DFT results

At the DFT (PBEsol) level, MoTaS3Se (space group P3m1, #156) shows a density of electronic states g(E) within roughly 0.2 eV on either side of the Fermi level of 0.430 states/eV per atom. At the DFT (PBEsol) level, GaIn2Sb2As (space group Imm2, #44) shows an E_f of -0.1 eV/atom. At the rev-vdW-DF2 level, hexagonal BN (+2% biaxial strain in (0001), no Poisson relaxation) (remark: doubtful) shows a directionally averaged hole effective mass (harmonic mean) of 0.965 m₀ and a strain energy per atom of 22.59 meV per atom. At the HSE06@PBE level, Al7YN8 (space group P3m1, #156) shows a calculated Eg of 3.8 eV.